Calculations on C₁₂H₁₁Cl₃CoN₆ (space group P1̄) (external pressure of 2 GPa) with r²SCAN+D3(BJ) yield a largest spin moment on one atom of 2.453 μB.

Calculations on Cs₂FeBrF₆ (space group I4/mmm) (collinear AFM, moments changing sign from one (001) plane to the next) with LDA+U yield a largest spin moment on one atom of 4.199 μB and an energy relative to the ferromagnetic start of -1.66 meV per Fe atom.